Computed values

[RPBE] Ti5Sn [Cmmm], (010) surface: adsorption energy of whole CO2 in RPBE = -2.86 eV
[RPBE] chalcopyrite LiInSe2, (110)-oriented surface: adsorption energy of whole CO2 in RPBE = -0.16 eV
[RPBE] MnNb4S8 [P63/mmc], (0001)-oriented surface: adsorption energy of whole CO2 in RPBE = -0.24 eV
[RPBE] GaGeSb [P-3m1], (01-11)-oriented surface: adsorption energy of whole CO2 in RPBE = -0.12 eV
[RPBE] sulvanite Cu3TaTe4, (100)-oriented surface: adsorption energy of whole CO2 in RPBE = -0.09 eV